{"compound": "amorphous In-Ga-Zn oxide (In:Ga:Zn = 2:1:1)", "system": "O atom (bonded to 2 In and 1 Ga; 3.38 Å from the defect) at an O vacancy with one H 2.6 Å away (charge -1; as H on metal; the missing O was bonded to 3 In; the metals nearest to the vacant site are In at 1.7 Å, In at 1.8 Å, In at 2.3 Å, In at 3.1 Å and Ga at 3.4 Å)", "method": "r²SCAN", "remark": "not checked against measurements; a learned potential made the glass; it may ionize in a larger cell; metals trap two of the electrons, and in HSE06 such forms are almost never as stable as charge +1; without the cell's charged background, about 0.2 eV higher per unit of positive charge; with the core hole its sign may differ", "initial-state O 1s binding-energy shift (relative to its element's mean in the defect-free film) [eV]": -0.20, "initial-state O 1s binding-energy shift (relative to the same atom without the defect) [eV]": 0.01}
{"compound": "F-terminated m-HfO₂(1̄11) (18.3 F nm⁻²)", "system": "reaction Hf* + 4 F* + 3 CH3OH(g) → Hf vacancy + HfF(OCH3)3(g) + 3 HF(g) at a top Hf atom (originally bonded to 6 F; already out on the surface, 6.3 Å from its lattice site), reconstructed surface, 1.31 nm² cell", "method": "ωB97M-V//r²SCAN+rVV10", "remark": "r2SCAN+rVV10 missed its lab check on which materials etch; the surface has many rebuilt forms, and lower ones may exist; the surface is metastable, as it has a lower form", "overall reaction energy per atom removed [eV]": 3.82}
{"compound": "O_i near the SiO₂/GaN interface, both polar faces of GaN", "system": "0.2 Å into the GaN from interface 1, the Ga face, (0001), of GaN against SiO2, bonded to 4 Ga at charge +2, bonded to 3 Ga at charge -2", "method": "TASK", "remark": "one site in one model; includes a wider rearrangement of the stack; the defect moves or rebonds away from this site; its depth differs with its charge; the same calculation in HSE06 missed its lab check", "transition level above valence band of GaN (+2/+1) [eV]": 0.56, "transition level above valence band of GaN (+1/0) [eV]": 0.67}
{"compound": "iridium thermal ALD on the Ir(100) surface by alternating Ir(CH₂CHCH₂)(CO)₃ and H₂O pulses", "system": "doses: 10 Pa for 2 s then 100 Pa for 10 s, with 5 s purges", "method": "a mean-field microkinetic model on rev-vdW-DF2 (worse than guessing on published processes)", "remark": "this model missed its lab check; the precursor already loosens a ligand as it lands; the model has no sink for the precursor's carbon, so any that stays limits growth; by-products leave only because the model's crowding weakens their binding; self-limited growth, with solid C favoured", "net Ir growth per cycle (200 °C) [atoms/nm²]": 0.65}